Task: estimate the RPBE//rev-vdW-DF2 result for SiCl2F2(ads) → SiCl2F(ads) + F(ads) on Si-terminated Mo3Si(110) (remark: DFT didn't follow the whole path).
Answer: transition-state level on the energy profile, with the gas-phase reactant as zero 0.86 eV

Task: estimate the r2SCAN result for wurtzite Al0.75Sc0.25N with 16.7% Y on the cation sublattice ((0001) epitaxial film, biaxial strain of -3%, alloy modelled by one Al28Sc12Y8N48 SQS, spatially uniform P reversal passing through hexagonal BN-like layers).
Answer: half of the polarisation reversal 2P_s along the c-axis 119.2 μC cm⁻²